Simulation summary

DFT-r2SCAN predicts that a TaMo5HTe8(10-11) slab in P3_1 has a surface energy γ of 0.3 J/m2.